DFT results

crystal  case  method  remark  result
freestanding HfO2 membrane with (100) faces and 5 cation layers, derived from the cubic Fm-3m polymorph  no adsorbates, symmetry imposed  PBEsol on r²SCAN+rVV10 geometries  not checked against measurements; keeps its phase only while its symmetry is held  γ_surf (mean of both faces) 1.84 J/m2; energy above the bulk monoclinic (P21/c) polymorph 785.8 meV per cation; absolute electrostatic potential energy difference between the vacuum regions on either side of the slab 0.00 eV
free-standing (001) slab of monoclinic (P21/c) Hf0.5Zr0.5O2 with 7 cation layers  plane-by-plane Hf/Zr ordering, uncovered surfaces  r²SCAN on r²SCAN+rVV10 geometries  not checked against measurements  γ_surf (mean of both faces) 1.67 J/m2; energy above the bulk monoclinic (P21/c) polymorph 397.1 meV per cation; bulk energy difference ΔE, parent phase minus monoclinic (P21/c) phase 0.3 meV per cation; absolute electrostatic potential energy difference between the vacuum regions on either side of the slab 0.11 eV
a free-standing (100) film of 6 cation layers cut from monoclinic (P21/c) ZrO2  with 1 × (O replaced by 2 F) on each face per 28 Å² cell  r²SCAN+rVV10  not checked against measurements  γ_surf (mean of both faces, relative to the crystal and free HF and H2O at 0 K) 0.49 J/m2; E_form referenced to monoclinic P21/c bulk and free molecular HF and H2O at 0 K 141.9 meV per cation; formation energy of the F-substituted slab from the clean slab and HF with loss of H2O, per O replaced by 2 F (negative if favourable) -2.521 eV; absolute electrostatic potential energy difference between the vacuum regions on either side of the slab 0.01 eV; ΔIP vs. bare film (bulk VBM reference, mean of both surfaces) 1.18 eV